First-principles data

1. Heusler MnCo2Si [Fm-3m]: PBEsol+DMFT highest long-lived on-site d-electron moment in the paramagnetic (PM) phase 3.275 μ_B, max. d-shell μ_inst 3.479 μ_B
2. Ge7S3Se2Te2 [Cm], neutral Se-on-Te antisite (site 2 of 2), 42-atom cell, from the pure elements: MACE-MPA-0 (machine-learned potential) formation energy -0.29 eV